Computed values

Formula	Space group	Case	Method	Result	experiment
Co$_{3}$NiSi$_{8}$	Pm-3m	-	PET-OMat-S (machine-learned potential)	bulk modulus 161 GPa	-
dhcp palladium	-	neutral single vacancy ($\mathrm{Vac_{Pd}}$) (site 1 of 2), in-plane strain: +1% biaxial, plane: (0001), cell size: 36 atoms, μ$_{i}$ = μ$_{i}$(pure element)	GFN1-xTB (tight binding)	formation energy 0.83 eV	-
diniobium carbide	P-3m1	with -1% equibiaxial strain applied parallel to (0001)	r²SCAN	density of states within about 0.4 eV of the Fermi level 0.389 states/eV per atom	-
fluorite-type nickel disilicide	-	(111) slab, 18.7 Å thick layer	r²SCAN	work function 4.64 eV	NiSi2 (Fm-3m): work function 5.03 eV